DFT results

formula, space group, case, functional, remark, result
gaseous Mo(CO)5(PH3)⁻, -, "doublet, anion of: pentacarbonyl(phosphine)molybdenum", ωB97X-D3(BJ), the ion is at best metastable, highest spin population of a single coordinated CO from Hirshfeld analysis 0.19; Hirshfeld spin population on the PH₃ ligand 0.22
"amorphous multicomponent oxide with In, Ga and Zn cations in a mole ratio of 5:1:3", -, "O atom (bonded to 3 In and 1 Zn at 1.95 to 2.29 Å), undefected host, quenched structure no. 4", HSE06 on r²SCAN geometries, such values missed their lab check; a learned potential made the glass, ¹⁷O quadrupole coupling constant (C_Q) 1.41 MHz
gas-phase dissociative electron attachment e⁻ + TiCpCl2 → TiCpCl + Cl⁻, -, -, r²SCAN-D4//ωB97X-D3(BJ), not checked against measurements, thermochemical threshold Eth(0 K) 1.02 eV
clean Si(001)-2×1, -, "band of the antisymmetric Si-H stretch of SiH2 bonded to Si (one mode per cell) at the reacting site after the step Si2H6(g) → Si2H5* + H* (at the two atoms of one dimer (bare Si and bare Si)), 2.4 nm² cell", rev-vdW-DF2, the product may have lower forms, ω_harm 2146 cm⁻¹
ruthenium aluminide, #221, stoichiometric compound, PBEsol + transition-state theory with r²SCAN vibrations, the same calculation in r2SCAN missed its lab check on diffusion in compounds; uses lower magnetic states in which it wasn't relaxed; a lower path may exist, "local Arrhenius slope at 300 °C, as an activation energy, of the net-transport (not tracer) diffusivity of Al 5.02 eV; base-10 logarithm of the net-transport diffusion coefficient of aluminum, as distinct from its tracer value, in cm²/s at 100 °C -68.1; base-10 logarithm of the net-transport diffusion coefficient of aluminum, as distinct from its tracer value, in cm²/s at 300 °C -44.5; base-10 logarithm of the net-transport diffusion coefficient of aluminum, as distinct from its tracer value, in cm²/s at 400 °C -37.9"
excess La atom in non-crystalline ZrO₂, -, "in charge state +3, EF = (E_VBM + E_CBM)/2, averaged over the most favourable site per cell", PBEsol on r²SCAN geometries, not checked against measurements; a learned potential made the glass; this method may prefer other sites, solution energy relative to bulk La -5.88 eV; incorporation energy relative to an isolated La atom -10.63 eV
gaseous ZrCl3(NEt2), -, name: trichloro(diethylamido)zirconium, PBE0-D3(BJ)//ωB97X-D3(BJ), not checked against measurements, IE_v 8.86 eV; AIE 8.20 eV; vertical electron affinity (VEA) 0.40 eV; adiabatic electron affinity EA_ad 1.04 eV; vertical photodetachment energy of the anion 1.58 eV
amorphous HfO2 with 6.7 OH per nm², -, "reaction O-H* + HfCl4 → O-HfCl3* + HCl at a full inhibitor layer of 2,2,6,6-tetramethyl-3,5-heptanedione (enol) (bound by Hthd + OH* → C11H19O2* + H2O; 1.7 per nm²), less one molecule per cell,, 1.19 nm² cell", HSE06-D3(BJ)//r²SCAN+rVV10, not checked against measurements; an unconfirmed saddle; one patch of a glass that a learned potential made, "saddle-point energy relative to the isolated reactants -2.17 eV; surface reaction barrier starting from the adsorbed state 0.84 eV; TS energy on the inhibited surface relative to that on the uninhibited surface, each at its best site -0.41 eV"
2H-molybdenum diselenide, -, As-for-Se substitution (As_{Se}), HSE, may be too deep; not checked against measurements, acceptor level (0/-1) above Ev 0.17 eV; acceptor level (0/-1) below Ec 1.24 eV
surface reaction OCCHCO_ads → CHCO_ads + CO_ads over Co(0001), -, -, harmonic transition-state theory on rev-vdW-DF2, this method missed its lab check on barriers, "log10 of the rate constant of the forward reaction in s⁻¹ at 200 °C 9.2; log10 of the rate constant of the forward reaction in s⁻¹ at 300 °C 10.0; log10 of the rate constant of the forward reaction in s⁻¹ at 400 °C 10.6; log10(k_rev/s⁻¹) at 300 °C, per site at unit coverages 1.3"
"amorphous multicomponent oxide with In, Ga and Zn cations in a mole ratio of 5:1:6", -, "Zn atom (bonded to 5 O; 3.06 Å from the defect) at interstitial H (charge -1; as a hydroxyl; nearest metals In at 2.2 Å, Zn at 2.4 Å, Zn at 2.5 Å, In at 2.5 Å and In at 2.9 Å)", r²SCAN, "such values missed their lab check; a learned potential made the glass; metals trap two of the electrons, and in HSE06 such forms are almost never as stable as charge +1; includes a lasting rearrangement of the glass", ⁶⁷Zn NMR quadrupolar coupling parameter C_Q 12.4 MHz; quadrupolar asymmetry parameter ηQ 0.79
(101̄0) LaCl₃, -, "reaction La(CH3)* + 2 Cl* → La vacancy + LaCl2(CH3)(g) at a top La atom (originally bonded to 8 Cl), 1.96 nm² surface cell", HSE06-D3(BJ)//r²SCAN+rVV10, not checked against measurements, etch product desorption energy 4.86 eV
Al₇BN₈, #8, "Ti-for-Al substitution (Ti_{Al}), ordered-alloy cell, site 4b, N coordination number 4, mean interatomic distance to these N atoms 1.90 Å", r²SCAN with HSE06 band edges, less sure for a partly filled d or f shell; the host's gap may be too narrow; this method missed its lab check, donor level (+1/0) above Ev 3.40 eV; donor level (+1/0) below Ec 1.69 eV; acceptor level (0/-1) above Ev 4.42 eV; acceptor level (0/-1) below Ec 0.67 eV
ordered Hf₀.₅Zr₀.₅O₂, #7, "Cu-for-Hf substitution (Cu_{Hf}), M_tot = 3 μ_B at q = +2, M_tot = 4 μ_B at q = +1, metastable state at q = +2", r²SCAN, the same atoms are lower as another defect; may be a broken-symmetry spin state; one charge is never the lowest (negative U); the spin is unsure; one charge would lose its carrier to a band; such energies were too low in their lab check, "photon energy of vertical emission on electron capture at charge +2, if radiative 4.16 eV"
clean (110) surface of molybdenum, -, "MoO2Cl2 adsorbed on a full inhibitor layer of benzaldehyde (bound by benzaldehyde → C7H5O* + ½ H2; 2.0 per nm²), 1.54 nm² supercell", optB88-vdW//r²SCAN+rVV10, not checked against measurements, non-dissociative adsorption energy (negative if bound) -2.20 eV
one Li adatom on freestanding perfect 1H-WSe₂ monolayer with the in-plane lattice expanded by 4% biaxially, -, -, rev-vdW-DF2 on r²SCAN+rVV10 geometries, not checked against measurements, "permeation barrier across the sheet, referenced to the landing site 2.60 eV"